Compound; Symmetry; Theory; Energy difference ΔE with respect to the Pmc21 phase [meV per atom]
MgZnO2; P3m1; GGA-PBE; 2.29